Computed values

rutile chromium dioxide(100) surface [No. 136], 11.0 Å thick layer
functional: PET-OMat-S (machine-learned potential)
γ<sub>surf</sub>: 1.21 J/m^2

InZr<sub>4</sub>GeN<sub>2</sub> [No. 187], neutral Ge<sub>In</sub>, relative to the pure elements, supercell of 32 atoms
functional: DFT-r2SCAN
energy of formation: 0.17 eV

ε-tetramanganese nitride
functional: PBEsol+DMFT
largest paramagnetic-state d-shell local moment at long times: 3.860 μB
largest equal-time local magnetic moment of any d shell: 3.951 μB

AlIn<sub>3</sub>AsSb<sub>3</sub> [No. 38], S<sub>As</sub>, substituted fraction x = 1/4
functional: DFT-HSE06
energy of substitution: 0.30 eV

Lu2ZrO5, (001) film, about 11 Å thick (on the ordered crystal's own axes), with La for the outermost Lu
functional: MS1
conduction band minimum below the vacuum level: 0.66 eV

CoFe<sub>2</sub>Mn<sub>3</sub>(010) surface [No. 35], 3.9 Å thick layer
functional: HSE12
remark: doubtful
E<sub>vac</sub> − E<sub>F</sub>: 4.41 eV

W<sub>4</sub>SrO<sub>12</sub> [No. 229], neutral O<sub>i</sub>, relative to the pure elements, supercell of 34 atoms
functional: OFR2
remark: doubtful: it includes the strain energy of another functional's geometry
energy of formation: 4.07 eV

CuAl<sub>2</sub>, (010) surface slab, ~8 Å thick ({110} of the parent cubic lattice)
functional: DFT-HSE06
remark: doubtful
electronic DOS in a window of about ±0.2 eV centered on the Fermi energy: 0.223 states/eV per atom

Cu<sub>8</sub>Se(100) surface [No. 139], 15.6 Å thick layer
functional: DFT-r2SCAN
remark: doubtful
electronic DOS in a window of about ±0.2 eV centered on the Fermi energy: 0.302 states/eV per atom

BiSb3SeTe5 [Cm], sheet, 2 layers
functional: r2SCAN+D3(BJ)
directionally averaged hole effective mass (harmonic mean): 0.658 m_0

A15 NiV<sub>3</sub>, Pb<sub>V</sub>, substituted fraction x = 1/24
functional: N12
electronic DOS in a window of about ±0.4 eV centered on the Fermi energy: 1.307 states/eV per atom

GaCuZr [No. 62]
functional: DFT (LDA)
electronic DOS in a window of about ±0.4 eV centered on the Fermi energy: 0.696 states/eV per atom

Ga<sub>2</sub>NAs [No. 8]
functional: DFT-PBEsol
electronic DOS in a window of about ±0.4 eV centered on the Fermi energy: 0.099 states/eV per atom

Ge<sub>6</sub>STe<sub>5</sub> [No. 1], As<sub>Te</sub> (site 4 of 5), substituted fraction x = 1/10
functional: N12
remark: doubtful: it includes the strain energy of another functional's geometry
energy of substitution: 0.53 eV

cubic zirconium vanadate [No. 205], Re<sub>Zr</sub>, substituted fraction x = 1/4
functional: DFT-r2SCAN
remark: doubtful
avg. dopant–NN distance (6 neighbors): 1.909 Å

Co<sub>2</sub>Pt<sub>5</sub>Fe<sub>3</sub> [No. 10]
functional: DFT-r2SCAN
enthalpy of formation: -0.30 eV per atom